Simulation summary

Within ωB97M-V without VV10//ωB97X-D3(BJ), gaseous SeO2Cl2 (name: dichlorodioxoselenium) is found to have a dipole moment of 2.31 D. Within ωB97M-V without VV10//ωB97X-D3(BJ), gaseous Mo(cod)(CO)4 (name: tetracarbonyl(1,5-cyclooctadiene)molybdenum) is found to have a dipole moment of 4.77 D. gaseous C20H40Cl2N4Si2 (SMILES CC(C)(C)N1C=CN(C(C)(C)C)[Si]1(Cl)[Si]1(Cl)N(C(C)(C)C)C=CN1C(C)(C)C) (from the crystal with space group P21/c, 4 formula units per primitive cell) was studied in rev-vdW-DF2, where its dipole moment equals 1.48 D, its mean Si-Cl bond length equals 2.134 Å, its mean Si-N bond length equals 1.746 Å and its mean Si-Si bond length equals 2.385 Å. Within PBE0-D3(BJ), gaseous Al(CH3CH(CH2)CH3)Cl2 is found to have a dipole moment of 2.51 D, a HOMO energy of -8.23 eV, a calculated HOMO-LUMO gap of 7.39 eV, a zero-point energy of 326.7 kJ/mol and a standard entropy at 298 K of 423 J/(mol K). Within scalar-relativistic r2SCAN, a single gas-phase pair of neutral Sr and Cd atoms (lowest electronic state found, positive if the Cd end is positive) is found to have a dipole moment (0.7 Å apart) of -5.66 D, a dipole moment (0.8 Å apart) of -5.35 D, a dipole moment (0.9 Å apart) of -5.58 D, a dipole moment (1 Å apart) of -6.09 D, a dipole moment (1.1 Å apart) of -6.65 D and a dipole moment (1.2 Å apart) of -7.14 D. gaseous B(CH2CH3)(CH3)2 was studied in ωB97X-D3(BJ), where its dipole moment equals 0.04 D. gaseous BMe2(OCH2CF3) (name: dimethyl(2,2,2-trifluoroethoxy)borane) was studied in ωB97M-V without VV10//ωB97X-D3(BJ), where its dipole moment equals 2.22 D. gaseous BiPh2 (name: diphenylbismuth) was studied in ωB97M-V without VV10//ωB97X-D3(BJ), where its dipole moment equals 0.18 D. gaseous GaH(OMe) (name: hydrido(methoxo)gallium) was studied in ωB97M-V without VV10//ωB97X-D3(BJ), where its dipole moment equals 1.30 D. Within scalar-relativistic r2SCAN, a single gas-phase pair of neutral I and Re atoms (lowest electronic state found, positive if the Re end is positive) is found to have a dipole moment (0.4 Å apart) of 1.34 D, a dipole moment (0.45 Å apart) of 2.20 D, a dipole moment (0.5 Å apart) of 3.77 D, a dipole moment (0.6 Å apart) of -0.92 D, a dipole moment (0.7 Å apart) of -5.05 D and a dipole moment (0.8 Å apart) of -4.65 D. Within ωB97M-V without VV10//ωB97X-D3(BJ), gaseous SiCl(OH)2 (name: chlorodihydroxosilicon) is found to have a dipole moment of 1.13 D. Within scalar-relativistic r2SCAN, a single gas-phase pair of neutral Pd and Xe atoms (lowest electronic state found, positive if the Xe end is positive) is found to have a dipole moment (2.4 Å apart) of -0.04 D. gaseous BCl2 was studied in PBE0-D3(BJ), where its dipole moment equals 0.28 D, its HOMO energy equals -6.45 eV, its calculated HOMO-LUMO gap equals 4.40 eV, its zero-point energy equals 11.9 kJ/mol, its standard entropy at 298 K equals 270 J/(mol K) and its harmonic wavenumber of the strongest infrared band equals 1008 cm-1. a single gas-phase pair of neutral Si and Hf atoms (lowest electronic state found, positive if the Hf end is positive) was studied in scalar-relativistic r2SCAN, where its dipole moment (2 Å apart) equals 2.78 D and its dipole moment (2.2 Å apart) equals 3.29 D. a single gas-phase pair of neutral Ni and Se atoms (lowest electronic state found, positive if the Se end is positive) was studied in scalar-relativistic r2SCAN, where its dipole moment (2 Å apart) equals -3.42 D. Within ωB97M-V without VV10//ωB97X-D3(BJ), gaseous MgCl(NHMe) (name: chloro(methylamido)magnesium) is found to have a dipole moment of 2.15 D. Within ωB97M-V without VV10//ωB97X-D3(BJ), gaseous SiH (name: silylidyne radical) is found to have a dipole moment of 0.02 D. gaseous WCl2(NH2)4 was studied in PBE0-D3(BJ), where its dipole moment equals 5.88 D, its HOMO energy equals -7.03 eV, its calculated HOMO-LUMO gap equals 4.31 eV, its zero-point energy equals 285.9 kJ/mol, its standard entropy at 298 K equals 434 J/(mol K) and its harmonic wavenumber of the strongest infrared band equals 552 cm-1. Within ωB97M-V without VV10//ωB97X-D3(BJ), gaseous Zn(O2CH) (name: (formato)zinc) is found to have a dipole moment of 0.53 D. gaseous SnCl2(thf) (name: dichloro(tetrahydrofuran)tin) was studied in ωB97M-V without VV10//ωB97X-D3(BJ), where its dipole moment equals 5.48 D. Within scalar-relativistic r2SCAN, an isolated pair of neutral N and I atoms (lowest electronic state found, positive if the I end is positive) is found to have a dipole moment (0.5 Å apart) of 2.60 D, a dipole moment (0.6 Å apart) of -1.19 D, a dipole moment (0.7 Å apart) of -1.95 D, a dipole moment (0.8 Å apart) of -2.28 D, a dipole moment (0.9 Å apart) of -1.84 D and a dipole moment (1 Å apart) of 0.27 D. Within ωB97X-D3(BJ), gaseous AlH(SiCl3)(CH3) is found to have a dipole moment of 2.79 D. gaseous LaCp2(SiMe3) was studied in PBE0-D3(BJ), where its dipole moment equals 4.80 D, its HOMO energy equals -4.95 eV, its calculated HOMO-LUMO gap equals 3.49 eV, its zero-point energy equals 728.1 kJ/mol, its standard entropy at 298 K equals 587 J/(mol K) and its harmonic wavenumber of the strongest infrared band equals 788 cm-1. gaseous As(OH)3 was studied in PBE0-D3(BJ), where its dipole moment equals 1.86 D, its HOMO energy equals -8.21 eV, its calculated HOMO-LUMO gap equals 7.66 eV, its zero-point energy equals 108.0 kJ/mol, its standard entropy at 298 K equals 331 J/(mol K) and its harmonic wavenumber of the strongest infrared band equals 679 cm-1. Within ωB97X-D3(BJ), gaseous MoH((CH3)3CN)2(N(CH3)2) is found to have a dipole moment of 2.24 D. gaseous Si2H5(NiPr2) (name: (diisopropylamino)disilane) was studied in ωB97M-V without VV10//ωB97X-D3(BJ), where its dipole moment equals 1.59 D and its mean static electronic polarizability equals 21.0 Å³. Within PBE0-D3(BJ), gaseous SnCl3(OAc) is found to have a dipole moment of 4.28 D, a HOMO energy of -9.14 eV, a calculated HOMO-LUMO gap of 6.51 eV, a zero-point energy of 145.2 kJ/mol, a standard entropy at 298 K of 448 J/(mol K) and a harmonic wavenumber of the strongest infrared band of 1484 cm-1. gaseous PtH(SiH3)Cl2(CO)2 was studied in ωB97X-D3(BJ), where its dipole moment equals 5.07 D. gaseous GeCl2 was studied in ωB97X-D3(BJ), where its dipole moment equals 2.05 D. a single gas-phase pair of neutral H and Ne atoms (lowest electronic state found, positive if the Ne end is positive) was studied in scalar-relativistic r2SCAN, where its dipole moment (2 Å apart) equals 0.22 D, its dipole moment (2.2 Å apart) equals 0.13 D and its dipole moment (2.4 Å apart) equals 0.07 D. Within ωB97M-V without VV10//ωB97X-D3(BJ), gaseous WEtF5 (name: ethylpentafluorotungsten) is found to have a dipole moment of 2.46 D. Within PBE0-D3(BJ), gaseous [SiH2]2 is found to have a dipole moment of 0.00 D, a HOMO energy of -6.10 eV, a calculated HOMO-LUMO gap of 4.04 eV, a zero-point energy of 81.3 kJ/mol, a standard entropy at 298 K of 270 J/(mol K) and a harmonic wavenumber of the strongest infrared band of 888 cm-1.